Computed values

| crystal | symmetry | case | functional | work function [eV] |
|---|---|---|---|---|
| tetragonal LaPd<sub>2</sub>Al<sub>2</sub> | P4/nmm, #129 | (001) slab, terminated by Al over 2 Pd | DFT (r2SCAN) | 4.30 |
| MgPtNbO6 | P42nm | (110) surface, ending in 3 O over Mg2Pt2Nb2O6 | DFT (r2SCAN) | 6.94 |
| tetragonal Ti<sub>5</sub>Mn<sub>3</sub> | P4/mmm, #123 | (101) slab, terminated by Mn over Ti | DFT (r2SCAN) | 3.65 |
| orthorhombic SrMgPd | Pnma, #62 | (100) slab, terminated by Sr over Mg | DFT (r2SCAN) | 2.46 |